Computed values

At the DFT-r2SCAN level, trigonal RaMnTeO₆ in P312 shows a lattice constant a of 5.123 Å and a lattice constant c of 6.007 Å.

At the DFT-PBEsol level, RbBa2TaO5 in Immm shows a computed smallest direct gap of 3.411 eV.

According to r2SCAN+D3(BJ), a 2D sheet of monoclinic CuSe₂Cl in P2₁/c (1L) has a mean distance to the nearest neighbour of 2.276 Å, a height between the outermost atoms of 2.864 Å, a lattice constant a of 4.848 Å and a lattice constant b of 7.587 Å.

According to DFT-HSE06, neutral S on the Te site (next to 2 Mo and 1 W) in a sheet of ordered W₀.₅Mo₀.₅STe (calculated in a cell of 36 atoms) has a computed widest gap near the Fermi level of 1.617 eV and a computed gap between filled and empty levels of 1.617 eV.

According to DFT-r2SCAN, a (001)-oriented surface of orthorhombic PdNi₂P in Cmcm (6.5 Å slab) has a computed band gap of 0.00 eV.

According to DFT-PBEsol, an In-on-Bi substitution in monoclinic La₄GeBiTe₂ in P2/m (sublattice concentration 1/4) has a density of states within about 0.4 eV of the Fermi level of 0.403 states/eV per atom.

According to DFT-HSE06, the (110) surface of TaAu in P4/mmm (12.2 Å film) has a density of states within about 0.2 eV of the Fermi level of 0.609 states/eV per atom.

At the DFT-PBEsol level, a (10-10)-oriented surface of hexagonal YPt₂Al in P6₃/mmc (11.2 Å slab) shows a work function of 3.75 eV.